We ran PBEsol on CaTc2Si2 (space group I4/mmm) and found that its heat of formation is -0.45 eV/atom. We ran r²SCAN+rVV10 on rhombohedral KSmSe₂ (space group R3̄m) and found that its heat of formation is -2.04 eV/atom. When cubic Mg₃MnSe₄ (space group P4̄3m) is calculated with r²SCAN+rVV10, the heat of formation is -1.30 eV/atom. We ran r²SCAN+rVV10 on orthorhombic Cs₂As₄O₇ (space group Pmma) and found that its heat of formation is -1.51 eV/atom.